Simulation summary

Task: estimate the HSE06 hybrid DFT result for a free-standing 2D crystal of PbSnS2 (space group P21/m) (2 layers).
Answer: ionization energy 4.2 eV